| Compound | Space group | Theory | Formation energy [eV/atom] |
|---|---|---|---|
| SrSn2Bi | P4/mmm | r²SCAN+rVV10 | -0.43 |